Computed values

| crystal | symmetry | functional | cell volume per atom [Å³ per atom] |
|---|---|---|---|
| Ge4S3SnTe2 | I4mm, no. 107 | LDA | 22.8 |